Compound  Symmetry  System  Theory  Result
Be2Ru(10-10) surface  P6_3/mmc  7.5 Å film  r2SCAN  mean nearest-neighbour distance 2.230 Å; film thickness measured between the outermost atomic centers 6.367 Å; minimum interatomic distance 2.033 Å
rhombohedral CrCl3  R-3  sheet, 2 layers  r²SCAN+rVV10  mean nearest-neighbour distance 2.344 Å; vertical distance between the top and bottom atoms 8.440 Å; mean interlayer spacing ⟨d⟩ 5.768 Å
ScTi2Ga4  I4/mmm  (101) surface, 16.6 Å film  r2SCAN  mean nearest-neighbour distance 2.654 Å; film thickness measured between the outermost atomic centers 14.90 Å; minimum interatomic distance 2.595 Å
ordered Ag2Te0.5Se2.5(110) surface  I4/m  6.2 Å film  r2SCAN  mean nearest-neighbour distance 2.671 Å; film thickness measured between the outermost atomic centers 4.726 Å; minimum interatomic distance 2.620 Å
C2OTi3(010) surface  C2/m  9.1 Å film  r2SCAN  mean nearest-neighbour distance 2.067 Å; film thickness measured between the outermost atomic centers 7.672 Å; minimum interatomic distance 2.023 Å
MgInBi  Pnma  (010) surface, 10.0 Å film  PBEsol  mean nearest-neighbour distance 3.016 Å; film thickness measured between the outermost atomic centers 7.768 Å; minimum interatomic distance 2.947 Å
La2NiSn4(110) surface  Amm2  6.4 Å film  r2SCAN  mean nearest-neighbour distance 2.773 Å; film thickness measured between the outermost atomic centers 5.139 Å; minimum interatomic distance 2.545 Å
Mg5TiIr6  Immm  (001) surface, 13.0 Å film  r2SCAN  mean nearest-neighbour distance 2.619 Å; film thickness measured between the outermost atomic centers 11.40 Å; minimum interatomic distance 2.512 Å
AgCo2Ni(100) surface  I4/mmm  3.6 Å film  PBEsol  mean nearest-neighbour distance 2.366 Å; film thickness measured between the outermost atomic centers 2.958 Å; minimum interatomic distance 2.273 Å
LaO2Y  -  (11-20)-oriented film, about 13 Å thick (on the ordered crystal's own axes), with Sc for the outermost La  PBEsol  mean nearest-neighbour distance 2.162 Å; vertical distance between the top and bottom atoms 11.20 Å; shortest interatomic distance between a substituted site and the remainder of the film 1.984 Å
InNb2Ti2(110) surface  C2/m  12.7 Å film  r2SCAN  mean nearest-neighbour distance 2.719 Å; film thickness measured between the outermost atomic centers 11.52 Å; minimum interatomic distance 2.586 Å
HgSe(110) surface  Pmn2_1  7.8 Å film  PBEsol  mean nearest-neighbour distance 2.566 Å; film thickness measured between the outermost atomic centers 7.684 Å; minimum interatomic distance 2.476 Å
BaCaPt(100) surface  P4/nmm  4.7 Å film  r2SCAN  mean nearest-neighbour distance 2.987 Å; film thickness measured between the outermost atomic centers 3.078 Å; minimum interatomic distance 2.902 Å
As3TaW(100) surface  C2/m  22.1 Å film  r2SCAN  mean nearest-neighbour distance 2.532 Å; film thickness measured between the outermost atomic centers 20.18 Å; minimum interatomic distance 2.469 Å
SnGe8C  R3m  (11-20) surface, 3.9 Å film  r2SCAN  mean nearest-neighbour distance 2.310 Å; film thickness measured between the outermost atomic centers 3.746 Å; minimum interatomic distance 1.904 Å
ordered Ba0.75Ca0.25(11-20) surface  P-6m2  6.3 Å film  r2SCAN  mean nearest-neighbour distance 4.157 Å; film thickness measured between the outermost atomic centers 4.854 Å; minimum interatomic distance 3.881 Å
AuPSr(100) surface  I4_1md  4.3 Å film  r2SCAN  mean nearest-neighbour distance 2.591 Å; film thickness measured between the outermost atomic centers 3.608 Å; minimum interatomic distance 2.387 Å
PtS2  Fd-3m  (001) surface, 10.0 Å film  r2SCAN  mean nearest-neighbour distance 2.342 Å; film thickness measured between the outermost atomic centers 7.299 Å; minimum interatomic distance 2.280 Å
AlCaGa2(001) surface  Pnma  11.2 Å film  r2SCAN  mean nearest-neighbour distance 2.682 Å; film thickness measured between the outermost atomic centers 9.375 Å; minimum interatomic distance 2.521 Å
AgIn4(001) surface  I4/m  9.8 Å film  r2SCAN  mean nearest-neighbour distance 2.937 Å; film thickness measured between the outermost atomic centers 7.710 Å; minimum interatomic distance 2.898 Å
Cu3RuY4(110) surface  P4/mmm  9.6 Å film  r2SCAN  mean nearest-neighbour distance 2.818 Å; film thickness measured between the outermost atomic centers 7.480 Å; minimum interatomic distance 2.760 Å
TmCo2B2C  I4/mmm  (100) surface, 3.5 Å film  PBEsol  mean nearest-neighbour distance 1.771 Å; film thickness measured between the outermost atomic centers 1.748 Å; minimum interatomic distance 1.462 Å
wurtzite LiBr  P63mc  (10-10) surface, 10.7 Å film  PBEsol  mean nearest-neighbour distance 2.455 Å; film thickness measured between the outermost atomic centers 8.592 Å; minimum interatomic distance 2.392 Å
BaLa5Sb6  C2/m  (010) surface, 20.8 Å film  r2SCAN  mean nearest-neighbour distance 3.203 Å; film thickness measured between the outermost atomic centers 19.43 Å; minimum interatomic distance 3.120 Å
Al2WZn(100) surface  I-4m2  7.4 Å film  r2SCAN  mean nearest-neighbour distance 2.585 Å; film thickness measured between the outermost atomic centers 5.706 Å; minimum interatomic distance 2.556 Å
La2PdRu(110) surface  Fm-3m  7.5 Å film  r2SCAN  mean nearest-neighbour distance 2.976 Å; film thickness measured between the outermost atomic centers 5.140 Å; minimum interatomic distance 2.771 Å
Pd4Pt5(001) surface  Immm  17.5 Å film  r2SCAN  mean nearest-neighbour distance 2.737 Å; film thickness measured between the outermost atomic centers 15.77 Å; minimum interatomic distance 2.693 Å
Al3Pt4Sc(11-20) surface  R-3m  6.4 Å film  r2SCAN  mean nearest-neighbour distance 2.557 Å; film thickness measured between the outermost atomic centers 4.620 Å; minimum interatomic distance 2.487 Å
ordered ZrS1.5Se0.5  Pmn2_1  2D slab, 2 layers  HSE06+D3  mean nearest-neighbour distance 2.574 Å; vertical distance between the top and bottom atoms 9.276 Å; mean interlayer spacing ⟨d⟩ 6.230 Å
LaSi2SrZn2  -  (11-20)-oriented film, about 8 Å thick (on the ordered crystal's own axes), with Ce for the outermost La  PBEsol  mean nearest-neighbour distance 2.639 Å; vertical distance between the top and bottom atoms 6.486 Å; shortest interatomic distance between a substituted site and the remainder of the film 2.993 Å
CNNb2(11-20) surface  P6_3/mmc  4.7 Å film  r2SCAN  mean nearest-neighbour distance 2.103 Å; film thickness measured between the outermost atomic centers 3.076 Å; minimum interatomic distance 2.066 Å
RhTa(100) surface  Pmma  6.8 Å film  r2SCAN  mean nearest-neighbour distance 2.687 Å; film thickness measured between the outermost atomic centers 4.516 Å; minimum interatomic distance 2.666 Å